Relaxed structures from a DFT study of a Si vacancy near the interface of Hf0.5Zr0.5O2/SiO2 on Si(001)

They can include metastable forms and reference structures, such as a clean host or a free molecule. Learned potentials proposed many of the starting structures, and made any amorphous part.

A periodic cell (H8Hf34O260Si243Zr32, charge +2), relaxed in HSE06:
577
Lattice="10.8885 10.8885 0 -10.8885 10.8885 0 1.0861 -0.355 38.0228" pbc="T T T"
O -2.561 8.122 0.245
O -8.028 13.621 0.19
O 2.859 13.619 0.191
O -2.562 19.011 0.246
Si -1.416 9.271 0.265
Si -6.848 14.741 0.289
Si 4.035 14.743 0.292
Si -1.415 20.159 0.264
Si 1.601 1.732 0.426
Si 2.015 7.056 0.369
Si -6.772 9.408 0.447
Si 4.114 9.401 0.429
Si 1.596 12.62 0.42
Si 2.017 17.952 0.375
Si -3.67 6.972 0.508
Si -3.675 17.861 0.497
Si -1.697 3.585 0.629
Si -3.376 12.686 0.577
Si 7.517 12.694 0.578
Si -1.705 14.466 0.621
Si 0.253 8.148 1.548
Si 2.834 10.949 1.626
Si -8.054 10.961 1.65
Si 0.251 19.044 1.554
Si 3.034 5.465 1.717
Si 5.643 8.199 1.744
Si -2.399 10.908 1.717
Si 8.497 10.915 1.717
Si -5.21 13.673 1.666
Si 5.685 13.676 1.67
Si 3.034 16.357 1.721
Si -2.558 5.39 1.827
Si -5.246 8.192 1.753
Si -2.574 16.276 1.809
Si 0.111 2.767 1.87
Si 0.104 13.654 1.859
Si -1.078 6.807 3.018
Si -9.353 9.537 3.009
Si 1.526 9.543 2.995
Si -3.848 9.574 3.045
Si 7.041 9.577 3.041
Si -6.604 12.286 3.005
Si 4.27 12.276 2.981
Si -1.091 17.678 2.998
Si 1.576 4.169 3.078
Si -6.542 6.804 3.131
Si 4.348 6.81 3.118
Si 1.565 15.052 3.064
Si -1.098 1.298 3.202
Si -3.957 4.114 3.171
Si -1.103 12.186 3.193
Si -3.958 14.995 3.162
Si -2.529 2.716 4.443
Si 2.93 2.767 4.41
Si -7.971 8.193 4.391
Si -2.482 8.168 4.374
Si 2.912 8.193 4.37
Si -5.254 10.913 4.388
Si 5.655 10.931 4.378
Si -2.537 13.598 4.441
Si 2.932 13.638 4.38
Si 0.221 16.379 4.444
Si -2.467 19.076 4.364
Si -5.243 5.473 4.542
Si 0.241 5.486 4.467
Si 5.64 5.474 4.526
Si -10.622 10.845 4.501
Si 0.256 10.84 4.496
Si 4.246 9.571 5.745
Si -1.149 4.102 5.787
Si -3.83 6.84 5.807
Si 1.596 6.882 5.816
Si -6.598 9.543 5.764
Si -1.159 9.507 5.79
Si -3.902 12.247 5.777
Si -9.272 12.267 5.801
Si 1.601 12.27 5.78
Si 6.983 12.265 5.788
Si -1.148 14.978 5.769
Si 4.252 14.977 5.805
Si -3.812 17.695 5.794
Si 1.575 17.734 5.782
Si -1.139 20.387 5.803
Si 4.28 4.122 5.851
Si 5.798 8.348 6.998
Si 0.221 2.736 7.13
Si -5.228 8.19 7.141
Si -2.532 10.882 7.117
Si 8.373 10.896 7.097
Si -5.251 13.599 7.143
Si 0.215 13.621 7.136
Si 5.638 13.63 7.144
Si 2.912 16.364 7.141
Si -2.5 5.452 7.169
Si 2.902 5.487 7.182
Si 0.184 8.164 7.167
Si -7.933 10.903 7.165
Si 2.948 10.932 7.166
Si -2.472 16.34 7.172
Si 0.219 19.048 7.168
Si -1.168 1.368 8.495
Si -3.89 4.087 8.505
Si 1.566 4.125 8.535
Si -6.593 6.81 8.495
Si -1.153 6.807 8.545
Si -9.312 9.529 8.505
Si -3.864 9.543 8.506
Si 1.58 9.518 8.468
Si -1.175 12.247 8.463
Si -6.575 12.259 8.533
Si 4.313 12.284 8.527
Si -3.893 14.975 8.466
Si 1.562 15.006 8.491
Si -1.128 17.697 8.541
Si 7.04 9.564 8.55
Si 2.943 2.76 9.849
Si 0.167 10.861 9.837
Si 11.056 10.862 9.833
Si 2.951 13.681 9.845
Si -5.244 5.448 9.868
Si 0.181 5.433 9.901
Si 5.686 5.37 9.928
Si -7.934 8.18 9.863
Si -2.532 8.172 9.886
Si 2.92 8.173 9.863
Si 8.388 8.172 9.885
Si -5.198 10.903 9.876
Si 5.686 10.936 9.88
Si -2.541 13.592 9.873
Si 8.34 13.596 9.861
Si 0.218 16.33 9.893
Si 1.549 1.367 11.091
Si 1.56 12.263 11.063
Si -1.219 4.073 11.218
Si -3.906 6.811 11.231
Si 1.591 6.784 11.211
Si 6.963 6.849 11.207
Si -6.536 9.529 11.208
Si 4.384 9.489 11.168
Si -1.201 14.972 11.194
Si 1.589 17.71 11.223
Si 4.276 4.092 11.288
Si -1.186 9.53 11.261
Si 9.708 9.543 11.279
Si -3.868 12.239 11.289
Si 7.028 12.251 11.304
Si 4.315 14.997 11.28
Si 0.165 2.647 12.447
Si 2.945 10.936 12.374
Si -7.928 10.963 12.411
Si 0.172 13.533 12.439
Si -2.566 5.454 12.59
Si 2.957 5.513 12.633
Si -5.21 8.178 12.643
Si 0.221 8.173 12.573
Si -2.575 16.326 12.563
Si 2.966 16.409 12.615
Si 0.22 19.057 12.581
Si 5.675 8.177 12.659
Si -2.561 10.842 12.703
Si 8.328 10.849 12.709
Si -5.208 13.606 12.668
Si 5.67 13.619 12.667
Si 1.52 4.035 13.721
Si 1.665 9.59 13.743
Si 1.527 14.933 13.705
Si -9.226 9.598 13.757
Si -1.159 6.809 13.926
Si -6.622 12.197 13.934
Si -1.109 12.203 13.926
Si 4.265 12.179 13.9
Si 9.781 12.206 13.944
Si -1.183 17.705 13.907
Si -3.894 15.008 14.032
Si 7 15.003 14.048
Si -6.637 6.925 14.061
Si 4.244 6.92 14.067
Si -3.886 9.474 14.158
Si 7.005 9.481 14.165
Si 0.024 16.065 15.048
Si 2.619 2.519 15.083
Si 0.039 5.179 15.078
Si 2.612 13.401 15.062
Si 0.557 0.178 15.178
Si -2.173 2.959 15.208
Si -7.611 8.779 15.232
Si 3.274 8.78 15.231
Si -5.788 10.403 15.237
Si 5.092 10.405 15.23
Si 0.553 11.064 15.164
Si -2.174 13.843 15.194
Si -5.041 5.77 15.333
Si 5.844 5.764 15.336
Si -2.64 7.847 15.475
Si 8.242 7.839 15.475
O 1.559 1.393 15.593
O 1.549 12.28 15.58
O -1.063 14.969 15.642
O -1.058 4.083 15.657
O -3.816 6.76 15.75
O 7.06 6.76 15.754
H 0.795 16.721 16.124
H 0.829 5.807 16.157
O 3.041 3.329 16.417
O 3.053 14.196 16.399
O -2.727 13.082 16.519
O 8.177 13.075 16.536
O 0.323 10.243 16.556
H -5.504 10.844 16.631
H 5.369 10.854 16.622
O 0.324 21.139 16.574
O 5.111 5.415 16.738
O 2.497 8.665 16.69
O 5.111 16.323 16.738
O 2.501 19.556 16.695
O -1.966 18.981 16.945
O -1.969 8.1 16.951
Si 1.292 9.372 17.552
Si 1.297 20.261 17.557
O -4.411 14.457 17.883
O 6.484 14.47 17.866
Si 2.578 3.39 17.973
O -0.848 5.932 17.989
Si -3.031 13.621 18.023
Si 7.856 13.627 18.03
Si 2.584 14.273 17.954
O -0.844 16.817 17.986
O 1.064 4.003 18.08
Si 5.312 4.654 18.148
O 1.069 14.891 18.055
Si 5.315 15.549 18.139
Si -1.096 7.518 18.21
O 0.343 8.255 18.219
Si -1.092 18.403 18.207
O 0.346 19.14 18.219
O -1.665 3.5 18.492
O -1.661 14.383 18.473
O 3.824 4.209 18.636
O -8.241 12.796 18.577
O 2.645 12.796 18.569
O 3.826 15.094 18.619
Si -0.383 15.398 18.645
Si -0.389 4.517 18.658
O -8.913 10.273 18.708
O 1.971 10.277 18.698
O -3.439 12.423 18.994
O 7.429 12.44 19.008
O -4.955 5.573 19.317
O 5.938 5.575 19.315
Si 2.059 11.662 19.546
O -1.867 7.766 19.634
Si -8.827 11.66 19.552
O -1.866 18.651 19.629
O 0.556 1.261 19.92
O 0.553 12.15 19.914
O -4.247 10.112 19.998
O 6.64 10.115 19.999
O -0.172 4.762 20.225
O -0.167 15.633 20.214
Si -3.371 11.463 20.285
Si 7.514 11.467 20.288
O 9.109 11.172 20.449
O -1.777 11.165 20.459
Si -4.513 5.224 20.841
Si -4.51 16.113 20.84
O -7.953 11.504 20.889
O 2.933 11.505 20.884
Si -0.517 1.042 21.084
O -3.066 4.581 21.108
Si -0.514 11.93 21.084
O -3.062 15.469 21.103
Si -1.683 8.019 21.236
Si -1.68 18.907 21.231
Hf -4.894 8.833 21.337
Hf 5.996 8.834 21.339
O -4.526 6.702 21.524
O 6.367 6.702 21.522
O -5.602 15.081 21.478
O 5.284 15.079 21.48
O -0.499 8.968 21.59
O -0.495 19.856 21.582
O 3.263 5.787 21.717
O -3.821 12.126 21.674
O 7.072 12.123 21.682
O 3.263 16.676 21.718
Zr -1.162 15.381 21.845
O -0.862 2.433 21.909
Zr -1.168 4.493 21.851
O -6.738 8.264 21.933
O 4.152 8.263 21.927
O -0.86 13.321 21.909
O -3.024 8.605 22.044
O 7.869 8.604 22.04
O -1.561 6.618 22.092
O -1.556 17.505 22.087
O 2.863 3.176 22.209
Si 3.898 4.397 22.246
O 1.562 7.716 22.195
O 2.861 14.064 22.208
Si 3.896 15.285 22.246
O 1.56 18.602 22.196
Si 3.027 7.214 22.422
O 0.125 11.186 22.374
O 11.002 11.184 22.376
Si 3.026 18.101 22.424
O -5.467 10.289 22.623
O 5.422 10.288 22.625
Hf -7.747 11.959 22.809
Hf 3.141 11.959 22.804
O 0.396 4.813 23.185
Zr 0.695 9.249 23.154
O 0.398 15.701 23.182
Zr 0.693 20.137 23.152
O -8.305 9.996 23.309
O 2.587 9.997 23.308
Zr -3.302 6.669 23.371
Zr -3.299 17.557 23.367
Hf -4.305 11.77 23.574
Hf 6.583 11.77 23.578
O -6 12.843 23.613
O 4.886 12.841 23.613
O 1.584 1.845 23.75
O 1.588 12.733 23.754
O 3.847 4.623 23.899
O -4.419 5.049 23.871
O 3.846 15.51 23.9
O -4.417 15.938 23.869
Hf -0.455 1.573 23.984
O -2.032 4.902 23.969
Hf -0.453 12.461 23.983
O -2.478 12.896 24.038
O 8.409 12.898 24.042
O -2.03 15.79 23.966
O 3.35 7.233 24.092
O -5.009 7.639 24.097
O 5.882 7.64 24.093
O 3.348 18.119 24.094
Hf 1.848 3.852 24.22
Zr -6.451 9.227 24.174
Zr 4.439 9.228 24.176
Hf 1.848 14.74 24.221
O 0.584 7.853 24.714
O 0.583 18.742 24.714
Zr -0.459 6.047 24.784
O -2.162 7.47 24.834
O -0.255 10.662 24.794
O 10.633 10.662 24.796
Zr -0.459 16.935 24.783
O -2.161 18.358 24.832
O -4.651 10.188 24.943
O 6.238 10.187 24.946
Hf 5.042 5.952 25.04
Hf 5.04 16.84 25.042
O -7.181 11.237 25.119
O 3.708 11.235 25.122
Zr -3.379 14.533 25.071
Zr 7.508 14.534 25.074
O 0.115 3.09 25.306
O 0.115 13.978 25.305
O 1.389 5.503 25.497
O 1.388 16.391 25.497
O -4.313 12.603 25.569
O 6.573 12.603 25.571
Zr -6.349 13.11 25.772
Zr 4.537 13.109 25.772
O 2.705 3.031 25.944
O 2.704 13.921 25.946
O -5.301 14.937 25.98
O 5.585 14.936 25.982
Hf 2.15 7.339 26.067
O -7.188 8.793 26.08
O 3.702 8.791 26.081
Hf 2.149 18.228 26.067
O -4.184 6.291 26.378
O 6.705 6.292 26.377
O 3.761 6.065 26.568
O -2.262 9.771 26.585
O 8.626 9.772 26.586
O 3.76 16.955 26.57
O -1.098 6.016 26.661
O -1.098 16.905 26.659
Hf -2.582 7.599 26.843
Hf 8.307 7.599 26.841
Hf -0.352 10.462 26.84
Hf 10.535 10.463 26.841
Zr -4.057 10.653 26.814
Zr 6.831 10.653 26.818
O 1.465 0.8 26.928
O 1.27 9.14 26.933
O 1.466 11.688 26.927
O 1.27 20.029 26.934
O -2.902 3.768 26.973
Zr -7.864 10.491 26.97
Zr 3.025 10.491 26.971
O -2.901 14.656 26.97
O -0.946 1.489 27.122
O -0.946 12.377 27.121
Hf 0.928 2.738 27.209
Hf 0.929 13.626 27.211
O -6.18 11.8 27.397
O 4.708 11.801 27.399
O -4.357 8.819 27.628
O 6.531 8.817 27.629
Zr -4.389 15.831 27.949
Zr -4.39 4.944 27.951
O 1.894 6.89 28.108
O -0.924 7.932 28.106
O 1.893 17.778 28.109
O -0.924 18.821 28.105
O -3.616 12.048 28.234
O 7.273 12.048 28.236
O -0.498 3.938 28.268
O -0.499 14.826 28.267
O 2.248 3.778 28.391
O 2.247 14.667 28.393
Hf -2.014 13.413 28.455
Hf 8.875 13.413 28.458
O -5.975 14.564 28.51
O 4.913 14.566 28.514
Zr 3.354 5.49 28.556
O -2.863 6.188 28.607
Zr 3.353 16.379 28.559
O -2.862 17.076 28.605
Hf -0.93 5.88 28.819
Hf -0.93 16.769 28.819
O -5.684 6.419 28.915
O 5.206 6.417 28.914
O -8.117 9.716 28.95
O -0.272 10.345 28.932
O 10.616 10.345 28.934
O 2.77 9.716 28.951
Zr 0.822 8.53 29.051
Zr 0.822 19.419 29.051
Zr -5.282 12.789 29.263
Zr 5.607 12.791 29.264
O 0.914 1.88 29.445
O 0.915 12.769 29.445
Hf -5.106 8.346 29.462
Hf 5.784 8.344 29.462
O -3.593 14.367 29.48
O 7.296 14.368 29.483
O -5.485 10.472 29.698
O 5.405 10.471 29.697
O -7.148 12.401 29.968
O 3.742 12.402 29.97
O 0.179 6.95 30.198
O 0.178 17.84 30.199
Hf 2.359 2.972 30.279
O -1.639 12.77 30.343
O 9.249 12.77 30.345
Hf 2.359 13.861 30.281
O 2.903 5.106 30.446
O 2.903 15.995 30.449
O -3.505 8.225 30.467
O 7.386 8.227 30.465
Hf -7.277 10.371 30.588
Hf 3.614 10.371 30.587
Zr -0.004 11.388 30.656
Zr 10.884 11.388 30.658
O -1.337 4.665 30.836
O -1.336 15.554 30.834
O -6.459 8.49 30.98
O 4.43 8.489 30.979
O 0.9 9.372 30.967
O 0.903 20.261 30.967
O -5.037 13.4 31.332
O 5.852 13.402 31.334
Zr -2.966 14.146 31.481
Zr 7.922 14.146 31.484
O 1.973 0.864 31.687
O 1.066 3.7 31.735
O 1.974 11.753 31.684
O 1.066 14.587 31.737
Si -0.298 4.509 32.048
Si -3.165 8.433 32.027
Si 7.725 8.434 32.026
Si -0.298 15.398 32.048
O 3.512 3.391 32.145
O 3.512 14.279 32.149
O -3.794 4.953 32.19
Hf 0.281 7.873 32.216
O -3.797 15.841 32.181
Hf 0.282 18.762 32.216
O 2.412 7.226 32.343
O -1.705 7.878 32.291
O 2.413 18.113 32.344
O -1.704 18.767 32.291
O -3.411 9.98 32.403
O 7.478 9.98 32.404
O -0.997 11.019 32.376
O 9.891 11.019 32.378
Zr 2.523 5.196 32.543
Zr 2.523 16.085 32.547
Si -6.054 13.5 32.6
Si 4.835 13.5 32.602
O 0.353 5.826 32.703
O -3.067 12.622 32.732
O 7.822 12.622 32.734
O 0.353 16.715 32.703
O -7.655 9.856 32.777
O 3.233 9.856 32.776
O -4.36 7.619 32.863
O 6.528 7.619 32.858
Hf -6.81 7.972 33.031
Hf 4.077 7.971 33.031
Si -2.469 11.159 33.016
Si 8.42 11.159 33.018
O -6.62 12.027 32.999
O 4.27 12.026 32.998
O 4.757 5.977 33.051
Si -8.125 11.376 33.075
Si 2.763 11.376 33.072
O 4.759 16.866 33.056
O -1.084 3.604 33.178
Si -4.486 5.971 33.199
Si 6.401 5.971 33.191
O -1.087 14.495 33.178
O -5.457 14.218 33.941
O 5.434 14.215 33.944
O 0.315 8.716 34.022
O 0.318 19.606 34.021
O 1.943 0.79 34.402
O 1.941 11.682 34.397
O 2.449 5.24 34.507
O 2.45 16.133 34.511
O -3.679 5.863 34.617
O -2.62 10.974 34.641
O 8.269 10.974 34.643
O -3.678 16.75 34.607
Si -0.878 3.448 34.827
Si -0.88 14.338 34.826
O 3.437 7.654 34.904
O 3.437 18.549 34.905
O 0.641 2.889 35.197
O 0.64 13.781 35.194
O -1.235 4.914 35.397
O -1.604 7.468 35.364
O -2.066 13.405 35.365
O 3.499 13.429 35.449
O 8.823 13.405 35.366
O -1.238 15.804 35.397
O -1.604 18.359 35.359
Si 1.972 1.952 35.537
O 3.499 2.54 35.451
Si 2.469 6.495 35.521
Si -0.113 8.148 35.453
Si 1.971 12.843 35.532
Si -5.767 13.694 35.461
Si 5.122 13.692 35.464
Si 2.47 17.39 35.523
Si -0.112 19.039 35.451
Si -2.38 6.066 35.574
Si -3.061 12.152 35.647
Si 7.83 12.152 35.65
O -4.67 12.484 35.617
O 6.22 12.482 35.622
Si -2.382 16.958 35.566
O 0.967 7.013 35.847
O 0.967 17.905 35.849
O -0.073 9.232 36.702
O -5.445 14.693 36.719
O 5.443 14.691 36.722
O -0.077 20.122 36.702
O 1.887 1.26 37.008
O 2.901 5.921 36.989
O 1.886 12.147 37
O 2.907 16.821 36.991
O -2.994 5.998 37.083
O -3.006 16.898 37.071
H 5.849 9.62 37.246
O -2.733 11.697 37.159
O 8.162 11.699 37.162
H -0.118 3.665 37.332
H -5.046 9.634 37.263
H -0.133 14.551 37.323
O -6.787 7.936 38.012
O 4.114 7.915 37.998
